Computed values

r2SCAN predicts that the dilute limit of Sb doping in Nb₅B₆ (niobium boride) (Cmmm) has an E_sol(Sb_Nb) of 4.69 eV, a ΔH_sol(Sb on Nb site) at saturation of 4.69 eV and a misfit volume of substitutional antimony on the niobium sublattice of 2.6 Å^3.